Simulation summary

When the (110) HgRb2SnTe4 surface (I-42m, No. 121) is calculated with r2SCAN, the surface energy σ is 0.19 J m⁻².
We ran r2SCAN on PtSi2Y2 (C2/m, No. 12) and found that its crystal density is 7.13 g/cm³, its energy relative to competing phases is 15 meV/atom, its E_coh per atom is 5.77 eV per atom and its DOS at EF is 0.49 per eV per atom.
We ran G0W0@HSE06 on anti-Ruddlesden-Popper Ca4Sb2O (I4/mmm) and found that its smallest direct quasiparticle gap from G0W0 on top of HSE06 is 2.41 eV and its difference between the lowest direct and fundamental band gaps (E_dir − Eg) from G₀W₀ on top of HSE06 is 0.23 eV.
When NdMgNi4H7 (F-43m) is calculated with r2SCAN (remark: 4f moments left out; the magnetic order is undecided), the maximum magnetic moment on an individual atom is 0.24 μB, the magnetization is 0.11 T, the absolute value of the spin polarization at EF is 11 % and the min(E_non-FM) − EFM is -1.3 meV per magnetic atom.
We ran derived from DFT (r2SCAN) on GeHgTe4Tl2 (I-42m, No. 121) and found that its r2SCAN mean-field band gap underlying one-shot GW is 0.17 eV.
When B2LaPbPt8 (P6/mmm, No. 191) is calculated with r2SCAN, the enthalpy of formation is -0.54 eV per atom.
We ran HSE06 on BiLi3O4 (P2/c, No. 13) and found that its calculated band gap is 3.06 eV.
We ran PBEsol+DMFT at 600 K with a fixed double counting on FeNi5 (C2/m) and found that its magnetic-ion character at the poorer band edge in DMFT, set to 0 if gapless or if a wide band determines the gap is 0.00 % and its mean persistent Fe moment (DMFT) is 2.47 μB.
We ran r2SCAN on Ti6Bi2P (P-62m) and found that its G is 49 GPa and its Young's modulus E is 130 GPa.
We ran r2SCAN on the (10-13) surface of SnSiTe3 (P-31m) and found that its surface energy σ is 0.15 J m⁻².
When the (211) cubic perovskite BaO3V surface is calculated with r2SCAN, the work function is 3.38 eV.
We ran r2SCAN on Ga2OTi3 (P4132, No. 213) and found that its magnetic moment is 0.00 μB/atom.
We ran r2SCAN on Al6TaTi (P4/mmm, No. 123) and found that its enthalpy of formation is -0.40 eV per atom.
We ran r2SCAN, quasi-harmonic to first order on Te4Ti5 (I4/m, No. 87) and found that its average linear CTE at 300 K (r2SCAN) is 15.6 ppm/°C, its r2SCAN Grüneisen parameter γ at 300 K is 1.68, its r2SCAN thermal pressure coefficient at 300 K is 3.08 MPa/K, its axial thermal expansivity along a at T = 300 K from r²SCAN is 10.5 ppm/°C, its r2SCAN b-axis CTE at 300 K is 10.5 ppm/°C and its αc (300 K, r²SCAN) is 25.8 ppm/°C.
We ran r2SCAN on the (20-21) AsCrTi surface (P-62m, No. 189) and found that its work function is 3.99 eV.
When Li4NbO12Te2Zr (P1, No. 1) is calculated with r2SCAN, the G is 90 GPa and the Young's modulus E is 217 GPa.